Calculated properties

## α-quartz germanium(IV) oxide, S dopant on an O site (S$_{\mathrm{O}}$), charge +1, spin 1/2, about C1 symmetry, nucleus: Ge with 3 O at 1.72 Å and 1 S at 2.26 Å, 2.26 Å from the atom with the most spin, mean of 2 alike
PBEsol on HSE06 geometries results
remark: a lower, rearranged state exists; the isotropic part lacks core polarization
isotropic ⁷³Ge hyperfine coupling a: 8.60 MHz
axial ⁷³Ge hyperfine coupling b (A∥ = a + 2b): 0.41 MHz

## α-germanium, N–vacancy pair (N$_{\mathrm{Ge}}$–V$_{\mathrm{Ge}}$), at the measured lattice, charge -2, spin 1/2, about Cs symmetry, nucleus: Ge with 4 Ge at 2.45 to 2.49 Å, 4.33 Å from the atom with the most spin, mean of 2 alike
DD-PBE0 on HSE06 geometries results
remark: probably depends on the cell's size; sensitive to the k-mesh; the isotropic part lacks core polarization
isotropic ⁷³Ge hyperfine coupling a: -8.37 MHz
axial ⁷³Ge hyperfine coupling b (A∥ = a + 2b): -1.93 MHz

## zinc blende Si$_{0.5}$Ge$_{0.5}$, vanadium interstitial defect, an ordered alloy, charge 0, spin 1/2, about C3v symmetry, nucleus: Ge with 4 Si at 2.40 to 2.48 Å and 1 V at 2.78 Å, 2.78 Å from the atom with the most spin, mean of 3 alike
DD-PBE0 on HSE06 geometries results
remark: the ground state is unsure; the isotropic part lacks core polarization
isotropic ⁷³Ge hyperfine coupling a: -0.68 MHz
axial ⁷³Ge hyperfine coupling b (A∥ = a + 2b): -2.94 MHz